DFT results

Ni-site Cl at the (111) twin boundary in NiSi (MnP structure type), most open Ni substitutional site, solute coverage 1/1.14 nm⁻² by r2SCAN (remark: not checked against measurements) -> energy change on moving the solute from a substitutional site in bulk NiSi to the segregation site -1.81 eV